Simulation summary

Q: What does HISS give for Re substituting for Si in alpha-quartz SiO₂ (M_tot = 2 μ_B at q = +1, M_tot = 1 μ_B at q = 0)?
A: The mass-weighted lattice relaxation ΔQ between the +1 and 0 charge states is 4.08 amu^½ Å and the maximum ionic displacement between the +1 and 0 charge states is 0.43 Å.

Q: What does DD-r2SCAN give for Os on Hf's site in monoclinic HfO2 [P21/c] (net spin 2 μB at charge 0 and 1 μB at charge -1)?
A: The mass-weighted lattice relaxation ΔQ between the 0 and -1 charge states is 1.60 amu^½ Å and the maximum ionic displacement between the 0 and -1 charge states is 0.14 Å.

Task: estimate the HISS result for Se on O's site in alpha-Al2O3 [R-3c] (net spin 0 μB at charge +4 and 1 μB at charge +3) (remark: it has rearranged away from the named sites; one charge is never the lowest (negative U); an unsure charge correction).
Answer: mass-weighted lattice relaxation ΔQ between the +4 and +3 charge states 3.13 amu^½ Å and maximum ionic displacement between the +4 and +3 charge states 0.30 Å

Q: What does HISS give for K substituting for Ga in Ga1 N1 (M_tot = 1 μ_B at q = -1, M_tot = 0 μ_B at q = -2)?
A: The mass-weighted lattice relaxation ΔQ between the -1 and -2 charge states is 2.16 amu^½ Å and the maximum ionic displacement between the -1 and -2 charge states is 0.17 Å.

Task: estimate the hybrid DFT (HSE06) result for a defect pair of a C-site vacancy and a Si-site vacancy in 4H-SiC [P6₃mc, no. 186] (Si at the h site, C at the k site, total moment 2 μB for q = 0 and 1 μB for q = -1, metastable geometry for q = -1) (remark: the spin is unsure).
Answer: mass-weighted lattice relaxation ΔQ between the 0 and -1 charge states 0.87 amu^½ Å and maximum ionic displacement between the 0 and -1 charge states 0.06 Å

Task: estimate the DD-r2SCAN result for a Zn-on-Ga antisite in Ga1 In1 O4 Zn1 [P2/m, no. 10] (cation-ordered structure, total magnetic moment 1 μB for q = 0 and 0 μB for q = -1).
Answer: mass-weighted lattice relaxation ΔQ between the 0 and -1 charge states 2.94 amu^½ Å and maximum ionic displacement between the 0 and -1 charge states 0.16 Å

Task: estimate the DD-r2SCAN result for the Ta interstitial in Si (M_tot = 3 μ_B at q = +2, M_tot = 2 μ_B at q = +1) (remark: the spin is unsure).
Answer: mass-weighted lattice relaxation ΔQ between the +2 and +1 charge states 0.89 amu^½ Å and maximum ionic displacement between the +2 and +1 charge states 0.05 Å

Task: estimate the DD-r2SCAN result for Sb substituting for Si in β-Si₃N₄ (M_tot = 0 μ_B at q = +1, M_tot = 1 μ_B at q = 0) (remark: one charge is never the lowest (negative U)).
Answer: mass-weighted lattice relaxation ΔQ between the +1 and 0 charge states 2.48 amu^½ Å and maximum ionic displacement between the +1 and 0 charge states 0.23 Å

Task: estimate the HISS result for Ru substituting for Ga in As1 Ga1 (M_tot = 1 μ_B at q = 0, M_tot = 2 μ_B at q = -1) (remark: the spin is unsure).
Answer: mass-weighted lattice relaxation ΔQ between the 0 and -1 charge states 2.72 amu^½ Å and maximum ionic displacement between the 0 and -1 charge states 0.13 Å

Task: estimate the HISS result for Te substituting for O in m-ZrO₂ (O site with Zr coordination number 4 and average bond distance 2.21 Å, supercell moment 1 μB for charge +5, 0 μB for charge +4, metastable atomic arrangement for charge +4) (remark: it has rearranged away from the named sites; one charge is never the lowest (negative U); an unsure charge correction).
Answer: mass-weighted lattice relaxation ΔQ between the +5 and +4 charge states 3.44 amu^½ Å and maximum ionic displacement between the +5 and +4 charge states 0.40 Å